Crystal	Symmetry	Method	Energy of formation [eV per atom]
Ti2TaMo3	Cmmm	PET-OMAD-S (machine-learned potential)	-0.09